OFR2 predicts that Cs2AgAuCl4F2 (Fmmm) (remark: doubtful: it includes the strain energy of another functional's geometry) has a ΔH_mix relative to Cs₂AgAuF₆ (I4/mmm) and Cs₂AgAuCl₆ (I4/mmm) of 24.17 meV per atom.